Computed values

Compound & Symmetry & Case & Theory & Remark & Result \\
\hline
electron-induced ion-pair dissociation of gaseous CF3SF5 into F⁻ and a weakly bound SF4CF3⁺ complex & - & parent molecule: trifluoromethylsulfur pentafluoride & r²SCAN-D4//ωB97X-D3(BJ) & not checked against measurements & thermodynamic threshold energy at 0 K 7.99 eV \\
dissociation of gas-phase SnF⁺ into Sn⁺ and F & - & - & ωB97M-V//ωB97X-D3(BJ) & not checked against measurements & dissociation energy at 0 K 4.74 eV \\
amorphous SiO2 with 4.1 Si-CH3 per nm² & - & etch step (*O)3Si(CH3) + HF(g) + HF(g) → (*O)2SiF(CH3) + *OH + HF(g) (HF breaking the Si-O back bond, with a second HF as the proton's relay), at the Si that starts bonded to O at 1.61, O at 1.64, O at 1.66 and C at 1.84 Å, whose 1.66 Å bond breaks, 1.45 nm² cell & r²SCAN+rVV10 & one patch of a glass that a learned potential made; one site of one small amorphous model; charges from the smooth valence density & Bader charge on the reacting O in the TS -1.56 e; Bader charge on the reacting Si in the TS 3.11 e \\
Al-terminated D023 Al3Zr(101) with a flat, clean surface & - & cut with its top layer 0.49 Å above the next (Al) layer, termination variant 1, primitive surface cell & LAK + Boltzmann transport & the same calculation in r2SCAN missed its lab check on pure metals & diffusivity of surface scattering, 1 - p (0 if perfectly specular) 0.514; dρ/d(1/t) per surface in the thick-film limit, averaged over transport directions 24.59 μΩ cm nm; resistivity increase due to surface scattering times film thickness, per surface, for thick films carrying current along [010] 5.82 μΩ cm nm; resistivity increase due to surface scattering times film thickness, per surface, for thick films carrying current along [10-1] 43.61 μΩ cm nm; non-specularity 1 − p of electron scattering, unrelaxed geometry (0 if specular) 0.520; fully diffuse value of one surface's contribution to (ρ − ρ0)d in a thick film 47.87 μΩ cm nm \\
orthorhombic Lu3Ni2Ge3 & Cmcm, no. 63 & r²SCAN geometry, a < b < c setting & r²SCAN+SOC & - & a-axis ρ₀λ figure of merit in the constant-mean-free-path approximation 21.1 ×10⁻¹⁶ Ω m²; product of bulk resistivity and electron mean free path for current along b, with constant mean free path 30.2 ×10⁻¹⁶ Ω m²; product of bulk resistivity and electron mean free path for current along c, with constant mean free path 46.1 ×10⁻¹⁶ Ω m²; ρλ product (constant mean free path, from the direction-averaged conductivity) 29.4 ×10⁻¹⁶ Ω m² \\
F occupying the oxygen site in amorphous 2:1:1 In-Ga-Zn oxide & - & EF at the conduction band edge, referenced to half the total energies of F2 and O2 & HISS & a learned potential made the glass; not checked against measurements; some sites trap no further electrons & standard deviation of the formation energy over sites, charge state +1 0.44 eV \\
Si3≡Si• dangling bond near the Al2O3/Si(001) interface & - & 0.9 Å into the Si from interface 1, the upper (001) face of Si against Al2O3, total charge 0, reaction: Si• + H2 → Si-H + H & RPBE & one path at one site in one model; the bonds that change differ from those named; the released atom ends up bonded, not free; the same calculation in HSE06 missed its lab check & energy of the initial state with respect to the neutral dangling bond plus free H2 0.68 eV; TS energy referenced to the separated reactants, neutral dangling bond and gas-phase H2 1.60 eV; energy change from the isolated neutral dangling bond and gaseous H2 to the final state 0.28 eV; ΔE_rxn (separated reactants → separated products) 1.69 eV \\
O vacancy holding two H in amorphous In-Ga-Zn oxide (In:Ga:Zn = 5:1:6) & - & EF at the conduction band edge, referenced to half the total energies of O2 and H2 & HSE06 (relaxed in HSE06) & a learned potential made the glass; not checked against measurements & standard deviation of the formation energy over sites, charge state +2 0.52 eV \\